Simulation summary

[GGA-PBE] FeMn (110) surface (No. 123), 8.6 Å film (remark: doubtful): density of states within about 0.2 eV of the Fermi level = 1.823 states/eV per atom
[GGA-PBEsol] ordered Ga0.5Al0.5N (No. 156), Sn_Al defect, 1 in 9: lattice constant a = 3.175 Å, lattice constant c = 5.158 Å, mean distance from the doped site to its 4 nearest neighbours = 2.126 Å, change in volume per atom = 3.061 %
[LDA] CuNi2 (11-20) surface (No. 164), 3.8 Å film (remark: doubtful: it includes the strain energy of another functional's geometry): surface energy = 3.09 J/m²
[optB88-vdW] 2H-CdI2 (P-3m1), sheet, 1 layer: ionization energy = 6.49 eV
[GGA-PBE] AuHf2 (No. 139): density of states within about 0.2 eV of the Fermi level = 0.360 states/eV per atom, mean Fermi velocity = 4.951 10⁵ m/s
[GGA-PBE] ordered Hf0.5Ti0.5GeSi (No. 22): lattice constant a = 5.055 Å, lattice constant b = 8.658 Å, lattice constant c = 8.871 Å, density = 7.318 g/cm³, mean distance to the nearest neighbour = 2.642 Å, shortest distance between two atoms = 2.630 Å
[GGA-PBEsol] BaPtSi3 (No. 107), v_Pt⁰ defect, 25-atom cell: density of states within about 0.4 eV of the Fermi level = 0.333 states/eV per atom
[GGA-PBEsol] GeNiPdSi (010) surface (No. 26), 5.9 Å film: density of states within about 0.2 eV of the Fermi level = 0.504 states/eV per atom
[SCAN] CaZn3O4 (Amm2), N substituting for O (next to 2 Ca and 2 Zn), 25% N: net spin moment of the cell = 1 μB, largest spin moment on one atom = 0.310 μB
[GGA-PBE] MnZn5O6 (P3m1), Ga substituting for Zn (site 4 of 5), 20% Ga: lattice constant a = 3.325 Å, lattice constant c = 16.09 Å, mean distance from the doped site to its 4 nearest neighbours = 1.987 Å, change in volume per atom = 2.391 %
[GGA-PBE] AuMg3 (No. 194), Ga_Au defect, 1 in 8: substitution energy = 1.10 eV
[GGA-PBE] PtSiTi (No. 216): volume = 17.1 Å³ per atom
[r²SCAN] Ge2NiRu (010) surface (No. 31), 16.8 Å film: work function = 4.50 eV
[rev-vdW-DF2] MoSe4Ta (No. 164), Bi_Se defect (site 1 of 4), 12.5% Bi (remark: doubtful: the average over energy may be far from the value at the Fermi level itself, and can even change the other way): density of states within about 0.4 eV of the Fermi level = 0.295 states/eV per atom
[GGA-PBEsol] ordered AlSb0.25As0.75 (No. 215), Se_Sb defect, 1 in 4 (remark: doubtful): net spin moment of the cell = 0.108 μB, largest spin moment on one atom = 0.001 μB
[GGA-PBE] ordered Sr0.25Ca0.75Pb3 (No. 229), v_Pb⁰ defect, 32-atom cell, from the pure elements (remark: doubtful): formation energy = 0.84 eV
[GGA-PBEsol] ordered In0.5Al0.5N (11-20) surface (No. 156), 5.0 Å film: electron affinity = 4.53 eV
[LDA] GeSc2Te4, Sb_Ge defect in a sheet, 1 in 4 (remark: doubtful: the moment doesn't fit the electron count, so bands are partly filled on this k-mesh): net spin moment of the cell = 0.507 μB, largest spin moment on one atom = 0.127 μB
[HSE06@PBE] Zn2SeTe (R3m), (11-20) surface, 8.3 Å film: calculated band gap = 2.62 eV; vs measured: bulk ZnSe0.5Te0.5 (alloy, F-43m): band gap = 2.12 eV
[GGA-PBEsol] ZrGe (zirconium monogermanide) (No. 194), (10-10) surface plane, 9.9 Å film (remark: doubtful): density of states within about 0.2 eV of the Fermi level = 0.294 states/eV per atom
[Buckingham (force field)] rutile titania (100) surface (No. 136), 6.9 Å film: surface energy = 2.09 J/m²; vs measured: TiO2 (rutile, P42/mnm): mean surface energy = 2.2 J/m² (anhydrous surface)
[SevenNet-l3i5 (machine-learned potential)] ordered Hf0.5Ti0.5Ge0.5Si1.5 (No. 5): bulk modulus = 125 GPa
[r2SCAN+rVV10] ScAlO3 (scandium aluminate) (No. 161): electron effective mass = 3.18 electron masses
[optB88-vdW] orthorhombic zinc germanium nitride (100) surface, 8.3 Å film (remark: doubtful: it includes the strain energy of another functional's geometry): surface energy = 1.77 J/m²
[PBE+D3(BJ)] HfS3 (hafnium trisulfide) (No. 11), two-dimensional crystal, 1 layer: formation energy = -1.31 eV per atom
[MACE-MPA-0+D3(BJ) (machine-learned potential)] O4Sc2Zn (No. 227): Poisson's ratio (Hill average) = 0.314, longitudinal speed of sound in a polycrystal = 7.826 km/s, transverse speed of sound in a polycrystal = 4.074 km/s, elastic Debye temperature = 592.7 K
[LAK] Ge3O8Ti (No. 71) (remark: doubtful: it includes the strain energy of another functional's geometry): formation energy = -2.23 eV per atom
[PBE+D4] monoclinic GaTe (C2/m), sheet, 1 layer (remark: doubtful: the k-mesh, or the interpolation on it, may be too coarse): electron affinity = 3.21 eV
[GGA-PBEsol] ordered Mg0.375Zn0.625O (No. 6), N_O defect (site 2 of 8), 1 in 16: substitution energy = 4.49 eV
[revPBE] cubic BAs (F-43m) (remark: doubtful: it includes the strain energy of another functional's geometry): formation energy = -0.02 eV per atom
[rSCAN] hcp magnesium metal (0001) surface, 7.7 Å film (remark: doubtful: the k-mesh, or the interpolation on it, may be too coarse): density of states within about 0.2 eV of the Fermi level = 0.375 states/eV per atom
[LAK] ordered AgAl0.75Ga0.25O2 (No. 166): electron effective mass = 0.48 electron masses